DFT results

PBEsol run on As1 Ge1 P1 Zn1 [R3m, #160], under an applied pressure of 4 GPa (remark: without LO-TO splitting) finished: top zone-centre optical mode = 387 cm-1
MACE-MPA-0 (machine-learned potential) run on C1 Ge3 [R-3m, #166], biaxial ε∥ = +1.6%, (0001) plane (remark: without LO-TO splitting) finished: top zone-centre optical mode = 498 cm-1
PBEsol run on Ta8AlGaGe2 [P422], -2.4% biaxial strain in the (001) plane (remark: without LO-TO splitting) finished: top zone-centre optical mode = 417 cm-1
PET-OMat-S (machine-learned potential) run on Hf1 Mo1 Sn1 [I4mm, #107] (remark: without LO-TO splitting) finished: top zone-centre optical mode = 194 cm-1
BEEF-vdW run on Ag1 Pd2 Sn2 [P-3m1, #164] (remark: without LO-TO splitting) finished: top zone-centre optical mode = 166 cm-1
rVV10 run on Mo4 S5 Se3 [P3m1, #156] (remark: without LO-TO splitting) finished: top zone-centre optical mode = 437 cm-1
r2SCAN run on Ba1 Ca2 O2 Sr1 Te2 [P3m1, #156], biaxial ε∥ = +3.6%, (0001) plane (remark: without LO-TO splitting) finished: top zone-centre optical mode = 557 cm-1
PBEsol run on AlRhPdZn [F-43m] (remark: without LO-TO splitting) finished: top zone-centre optical mode = 285 cm-1
PET-OMAD-S (machine-learned potential) run on ZrTi2Al4 [I4/mmm] (remark: without LO-TO splitting) finished: top zone-centre optical mode = 393 cm-1
PBEsol run on Ga1 In5 P5 Sb1 [Pmm2, #25] (remark: without LO-TO splitting) finished: top zone-centre optical mode = 327 cm-1
PET-OMat-S (machine-learned potential) run on As2 N1 Sr4 [I4/mmm, #139] (remark: without LO-TO splitting) finished: top zone-centre optical mode = 370 cm-1
PBEsol run on As1 In4 N2 P1 [Pmm2, #25] (remark: without LO-TO splitting) finished: top zone-centre optical mode = 471 cm-1
HSE06 run on Mg3 N4 Sn1 Sr1 [Cm, #8], biaxial ε∥ = +2.25%, (001) plane (remark: without LO-TO splitting) finished: top zone-centre optical mode = 728 cm-1
PBEsol run on LiCuSe [F-43m] (remark: without LO-TO splitting) finished: top zone-centre optical mode = 343 cm-1
PBEsol run on Ga2 Pd1 Pt1 Ti2 [P-6m2, #187] (remark: without LO-TO splitting) finished: top zone-centre optical mode = 296 cm-1
SevenNet-0 (machine-learned potential) run on O3 Pb1 Sn1 [Cmcm, #63] (remark: without LO-TO splitting) finished: top zone-centre optical mode = 562 cm-1